{"formula": "amorphous oxide with a metal composition of In:Ga:Zn = 5:1:6", "case": "O atom (bonded to 1 In and 3 Zn; 2.94 Å from the defect) at an O vacancy with one H 3.7 Å away (charge -1; as H on metal; the missing O was bonded to 2 In and 2 Zn; the metals nearest to the vacant site are Zn at 1.8 Å, In at 2.0 Å, Zn at 2.3 Å, In at 2.7 Å and In at 3.4 Å)", "xc": "LAK on r2SCAN geometries", "remark": "such values missed their lab check; a learned potential made the glass; it may ionize in a larger cell; metals trap two of the electrons, and in HSE06 such forms are almost never as stable as charge +1", "quadrupole coupling C_Q of ¹⁷O [MHz]": -1.91}
{"formula": "near-interface oxygen vacancy in a-La2O3/a-SiO2", "case": "4.1 Å into the amorphous La2O3 from interface 1, at a site bonded to 4 La", "xc": "HISS", "remark": "one site in one model; shallow levels aren't counted; a nearby site is lower; a lower state of another sort isn't counted; a lower structure may be missing", "stable charge with the Fermi level at the VBM of amorphous La2O3 [e]": 2, "stable charge with the Fermi level at the CBM of amorphous La2O3 [e]": 0.00}
{"formula": "hydroxylated α-Al2O3(0001) slab carrying 15.3 bridging OH groups per square nanometre", "case": "reaction O-H* + ZrBr4 → O-ZrBr3* + HBr (first ligand exchange), 1.37 nm² cell", "xc": "rev-vdW-DF2//r2SCAN+rVV10", "remark": "r2SCAN+rVV10 missed its lab check on barriers; a higher saddle may lie on the way; no saddle was found", "activation barrier (from the adsorbed state) [eV]": 1.33}
{"formula": "interstitial Fe in fluorinated silica glass (SiOF) containing 7% F", "case": "charge 0, mean over cells' lowest sites", "xc": "HSE06 on r2SCAN geometries", "remark": "not checked against measurements; the glass is a bond-switching model", "solution energy (against a free Fe atom) [eV]": -0.60}
{"formula": "single Fe adatom at an A step (with a square microfacet) of Ni(111)", "xc": "RPBE", "energy at the step's foot relative to the terrace [eV]": -0.818}
{"formula": "4H-SiC", "sg": "P63mc", "case": "Si on C's site next to interstitial F, 4H polytype, charge 0, spin 1/2, on the hexagonal site of C, about Cs symmetry, nucleus: C with 4 Si at 1.85 to 1.91 Å, 3.19 Å from the atom with the most spin, mean of 2 alike", "xc": "HSE06 hybrid DFT", "remark": "this charge is never the stable one", "principal ¹³C hyperfine value (smallest in size) [MHz]": 3.35, "principal ¹³C hyperfine value (middle in size) [MHz]": 3.62, "principal ¹³C hyperfine value (largest in size) [MHz]": 17.4, "core-polarization part of the isotropic ¹³C hyperfine coupling [MHz]": -4.64}
{"formula": "wurtzite gallium mononitride", "case": "P(N)-V(N) pair, net spin 0 μB at charge +1 and 1 μB at charge 0, in a metastable form at charge +1", "xc": "HSE06 hybrid DFT", "remark": "such energies were too low in their lab check", "vertical photoionization energy (electron release from charge 0) [eV]": 1.29, "vertical emission energy if radiative (hole capture at charge 0) [eV]": 1.92}
{"formula": "a single Rh adatom at a close-packed step of V(110)", "xc": "transition-state theory on RPBE with PBEsol's prefactor", "remark": "the same calculation in r2SCAN+rVV10 missed its lab check on barriers; the adatom is metastable, as it's lower once it enters or rearranges the surface", "rate per path of descending the step by a hop (25 °C) [s⁻¹]": 1.4e-11, "rate per path of descending the step by a hop (100 °C) [s⁻¹]": 6.3e-07, "rate per path of descending the step by a hop (250 °C) [s⁻¹]": 0.12, "rate per path of descending the step by a hop (400 °C) [s⁻¹]": 110}
{"formula": "diantimony tritelluride (Sb2Te3)", "sg": "R-3m", "case": "tetradymite structure, in tension along [2-1-10], other stresses relaxed", "xc": "r2SCAN+rVV10", "remark": "past the first instability in r2SCAN+rVV10", "distance between the Sb-Te neighbours that the load stretches most (at 7.5% tensile strain) [Å]": 3.212, "distance between the Sb-Te neighbours that the load stretches most (at 10% tensile strain) [Å]": 3.232, "distance between the Sb-Te neighbours that the load stretches most (at 12.5% tensile strain) [Å]": 3.246, "distance between the Sb-Te neighbours that the load stretches most (at 13.8% tensile strain) [Å]": 3.250, "distance between the Sb-Te neighbours that the load stretches most (at 15% tensile strain) [Å]": 3.256, "distance between the Sb-Te neighbours that the load stretches most (at 17.5% tensile strain) [Å]": 3.274}
{"formula": "amorphous oxide with a metal composition of In:Ga:Zn = 1:4:1", "case": "O atom (neighbours Ga at 1.80 Å (which has 4 O), Ga at 1.83 Å (4 O); 2.56 Å from the defect) at interstitial H (charge -1; as H on metal; nearest metals Ga at 1.7 Å, Zn at 1.9 Å, Ga at 2.5 Å, Ga at 2.6 Å and Ga at 3.2 Å)", "xc": "r2SCAN meta-GGA", "remark": "not checked against measurements; a learned potential made the glass; usually not the lowest form at this charge; without the cell's charged background, about 0.2 eV higher per unit of positive charge; with the core hole its sign may differ", "initial-state O 1s binding-energy shift (relative to its element's mean in the defect-free film) [eV]": -0.66, "initial-state O 1s binding-energy shift (relative to the same atom without the defect) [eV]": -0.54}
{"formula": "MoO2Cl2-then-SiH2I2 thermal ALD of MoSi2 on Mo/Si-terminated tetragonal MoSi2 (110)", "case": "doses: 10 Pa for 2 s then 100 Pa for 10 s, with 5 s purges", "xc": "a mean-field microkinetic model on rev-vdW-DF2 (worse than guessing on published processes)", "remark": "this model missed its lab check; some by-products' volatility is assumed; no growth of MoSi2, with solid SiO2 favoured; that may be false, as this functional puts deposition too far uphill", "net Mo growth per cycle (100 °C) [atoms/nm²]": 0.00, "net Si growth per cycle (100 °C) [atoms/nm²]": 0.00, "net Mo growth per cycle (200 °C) [atoms/nm²]": 0.0097, "net Si growth per cycle (200 °C) [atoms/nm²]": 0.019, "net Mo growth per cycle (300 °C) [atoms/nm²]": 0.00, "net Si growth per cycle (300 °C) [atoms/nm²]": 0.00}
{"formula": "monoclinic zirconium(IV) oxide", "sg": "P2_1/c", "case": "Ti(Zr)-V(O) pair, charge +1, spin 1/2, on the O site with 3 Zr at a mean 2.09 Å, about C1 symmetry, nucleus: Zr with 6 O at 2.00 to 2.25 Å, 3.59 Å from the atom with the most spin", "xc": "DD-PBE0 on HSE06 geometries", "remark": "hardly checked against measurements for such a metal; the isotropic part is numerically unsure by about 3 MHz; the isotropic part lacks core polarization", "isotropic ⁹¹Zr hyperfine coupling a [MHz]": 5.41}